Calculated properties

Formula  Case  Functional  Remark  Zinc-67 quadrupolar coupling C_Q [MHz]
amorphous In-Zn oxide (In:Zn = 1:3)  Zn atom (bonded to 4 O; 2.95 Å from the defect) at interstitial H (charge -1; as a hydroxyl; nearest metals In at 2.6 Å, Zn at 2.7 Å, In at 2.7 Å, Zn at 2.9 Å and Zn at 2.9 Å)  HSE06 on r2SCAN geometries  such values missed their lab check; a learned potential made the glass; it may ionize in a larger cell; metals trap two of the electrons, and in HSE06 such forms are almost never as stable as charge +1; includes a lasting rearrangement of the glass  -22.3